Computed values

HSE06 with spin–orbit coupling run on silicon contacted by amorphous Ti₀.₃₃Si₀.₆₇ (sample 4) with P in place of Si at site 1 of plane 3 (4 neighboring Si atoms) finished: segregation energy relative to the bulk = -0.83 eV, electron barrier height shift = -0.805 eV
CCSD(T) (PySCF, basis: cc-pV(T+d)Z) run on SnF₂ + H₃Si–F insertion reaction finished: E_bind of the complex = 35.29 kJ mol⁻¹
r²SCAN run on a Σ5(310) grain boundary in Ir with S for its roomy atom finished: average segregation energy per defect = -2.19 eV, grain boundary expansion = 1.21 Å
HSE06 (VASP, unrelaxed) run on B in a void of the film (site 2, with 1 Ti as neighbours) at a contact of amorphous Ti0.33(Si,Ge)0.67 on Si0.5Ge0.5, sample 4 finished: segregation energy relative to the bulk = -0.53 eV, electron barrier height shift = 0.059 eV